Crystal & Space group & System & Theory & Remark & Result & measured \\
\hline
(0 0 1) Ca3Ni4In4 surface & No. 217 & 11.5 Å slab & LDA & doubtful: it includes the strain energy of another functional's geometry & γ_surf 1.34 J m-2 & - \\
Ti6GaN & No. 148 & - & PBEsol & without LO-TO splitting & highest optical phonon frequency at Γ 633 1/cm & - \\
ZnSiO3 ilmenite & - & Ga_Zn, sublattice concentration 1/8 & MACE-MPA-0+D3(BJ) (machine-learned potential) & - & substitutional energy 0.27 eV & - \\
In2Ga5Sb7 & No. 1 & - & HSE06 & - & computed largest eigenvalue gap in the neighborhood of the Fermi level 0.528 eV; computed ε(lowest unoccupied) − ε(highest occupied) 0.528 eV & - \\
(11-20) KCd2Zn2As3 surface & No. 166 & 4.2 Å slab & PET-MAD-S 1.6 (machine-learned potential) & - & γ_surf 0.45 J m-2 & - \\
BiSbSeTe2 & - & sheet & LDA & doubtful & ionization energy 5.44 eV & - \\
cubic BaFeO3 & - & - & HSE12s & - & largest local magnetic moment (spin contribution) 3.985 μ_B & - \\
Mg3Cu2Zn2P4 & No. 164 & Au_Zn, sublattice concentration 1/8 & r2SCAN & - & a 3.908 Å; c-axis length 13.53 Å; average bond length at the dopant site (7 nearest neighbors) 2.617 Å; lattice volume change on a per-atom basis -0.050 % & - \\
MgSc4C2S & P-6m2 & - & PBEsol & - & formation energy per atom -0.90 eV atom⁻¹ & - \\
Ta9As2Te16 & P1 & middle pair & rev-vdW-DF2 & - & density of electronic states g(E) within roughly 0.4 eV on either side of the Fermi level 0.382 states/eV per atom & - \\
Be3CuSe2Te2 & No. 5 & - & PET-MAD-S 1.6 (machine-learned potential) & - & polycrystalline transverse sound velocity 2.449 km s⁻¹; Debye temperature Θ_D from the average sound velocity 297.0 K & - \\
ZnAl3 & P4/mmm & (110) surface, 4.0 Å film & rMS-RPBEl & - & work function 4.26 eV & - \\
CeHg & No. 221 & - & PBEsol & - & a 3.748 Å; density 10.74 g/cm^3; average nearest-neighbor distance ⟨d_NN⟩ 3.246 Å; closest atom–atom distance 3.246 Å & a = 3.815 Å (CsCl type, 298 K) \\
TaWMo2C4 & No. 156 & P_C (next to 3 Ta and 3 W), sublattice concentration 1/16 & PET-OMat-S (machine-learned potential) & - & substitutional energy 0.92 eV & - \\
GaTeSiAs & No. 156 & atomically thin sheet, number of layers: 1 & rev-vdW-DF2 & doubtful & ionization energy 5.57 eV & - \\
Rh3Sn & No. 194 & Rh_Sn^{0}, tin-rich, 24 atoms/cell & r2SCAN & - & E_f 1.91 eV & - \\
CaPd2GeSi & No. 129 & Ge_Pd^{0} (4-fold site), pure-element reservoirs, 40-atom supercell & r²SCAN+SOC & - & E_f 1.05 eV & - \\
SrZn3Ga9 & No. 2 & Sr_i^{0}, cell size N_atoms = 26 & WC & doubtful: a label or description may not fit the structure that was computed & density of electronic states g(E) within roughly 0.4 eV on either side of the Fermi level 0.329 states/eV per atom & - \\
Hf5ZrN5 & No. 12 & V_Hf^{0} (site 3 of 3), pure-element reservoirs, 33-atom supercell & PET-OMat-S (machine-learned potential) & - & E_f 2.78 eV & - \\
Zr8CN7 & No. 123 & O_i^{0}, pure-element reservoirs, 32-atom supercell & HSE06 & doubtful: it includes the strain energy of another functional's geometry & E_f -0.21 eV & - \\
CaPd2In7 & I4/mmm & (100) surface, 9.2 Å film & rev-vdW-DF2 & - & work function 4.20 eV & - \\
La2Pt3Zn2 & No. 11 & Au_Zn, sublattice concentration 1/8 & r2SCAN & - & substitutional energy 0.16 eV & - \\
NbWAl6 & No. 12 & - & PET-OMat-S (machine-learned potential) & - & compression modulus 133 GPa & - \\
Ga2SbBi & I-42d & - & AM05 & - & density of electronic states g(E) within roughly 0.4 eV on either side of the Fermi level 0.071 states/eV per atom & - \\